crystal & space group & theory & result \\
\hline
Cu$_{2}$PtSc$_{6}$ & Immm, No. 71 & DFT (r2SCAN) & average Bader charge of Sc 1.15 e; average Bader charge of Pt -3.23 e; average Bader charge of Cu -1.83 e \\
GaHfSc$_{2}$C & P4/mmm, No. 123 & DFT (r2SCAN) & average Bader charge of Sc 1.52 e; average Bader charge of Hf 1.37 e; average Bader charge of Ga -2.03 e; average Bader charge of C -2.39 e \\
Y2C & Fd-3m & DFT (r2SCAN) & average Bader charge of Y 1.38 e; average Bader charge of C -2.44 e \\
CeNa$_{3}$Cs$_{4}$F$_{12}$ & Im$\bar{3}$m, No. 229 & DFT (r2SCAN) & average Bader charge of Cs 0.92 e; average Bader charge of Na 0.90 e; average Bader charge of Ce 2.58 e; average Bader charge of F -0.75 e \\
Sn$_{4}$GaMg$_{3}$Sr$_{2}$ & P$\bar{4}$m2, No. 115 & DFT (r2SCAN) & average Bader charge of Sr 1.41 e; average Bader charge of Mg 1.45 e; average Bader charge of Ga -0.19 e; average Bader charge of Sn -1.74 e \\
C15H17F2NO2 & P21 & r²SCAN+rVV10 & average Bader charge of C 0.24 e; average Bader charge of H 0.07 e; average Bader charge of O -1.15 e; average Bader charge of N -1.10 e; average Bader charge of F -0.69 e \\
C36H28Fe3N10S2 & P-1 & r²SCAN+rVV10 & average Bader charge of Fe 1.01 e; average Bader charge of C 0.07 e; average Bader charge of N -0.87 e; average Bader charge of H 0.10 e; average Bader charge of S 0.16 e \\
Bi$_{2}$Tl$_{4}$S$_{5}$ & Pnma, No. 62 & r²SCAN+rVV10 & average Bader charge of Tl 0.54 e; average Bader charge of Bi 1.34 e; average Bader charge of S -0.97 e \\
SnTiSe$_{3}$ & Pnma, No. 62 & r²SCAN+rVV10 & average Bader charge of Ti 1.73 e; average Bader charge of Sn 0.94 e; average Bader charge of Se -0.89 e \\
SnIn$_{5}$Pt$_{3}$ & C2/c, No. 15 & DFT (r2SCAN) & average Bader charge of Pt -1.36 e; average Bader charge of In 0.68 e; average Bader charge of Sn 0.65 e \\
Li$_{7}$N$_{2}$At & R3m, No. 160 & DFT (r2SCAN) & average Bader charge of Li 0.86 e; average Bader charge of N -2.49 e; average Bader charge of At -1.01 e \\
GaIn$_{4}$Mg & Pmmm, No. 47 & DFT (r2SCAN) & average Bader charge of Mg 1.43 e; average Bader charge of In -0.32 e; average Bader charge of Ga -0.17 e \\
NdMnO3 & Pnma & r²SCAN+U & average Bader charge of Nd 2.21 e; average Bader charge of Mn 1.79 e; average Bader charge of O -1.34 e \\
AlRb$_{3}$As$_{2}$ & Ibam, No. 72 & r²SCAN+rVV10 & average Bader charge of Rb 0.72 e; average Bader charge of Al 1.90 e; average Bader charge of As -2.03 e \\
MnU$_{3}$Sb$_{5}$ & P6$_{3}$/mcm, No. 193 & DFT (r2SCAN) & average Bader charge of U 1.40 e; average Bader charge of Mn 0.74 e; average Bader charge of Sb -0.99 e \\
InMnNaBr$_{4}$ & P2$_{1}$/m, No. 11 & r²SCAN+U+rVV10 & average Bader charge of Na 0.89 e; average Bader charge of Mn 1.28 e; average Bader charge of In 0.77 e; average Bader charge of Br -0.73 e \\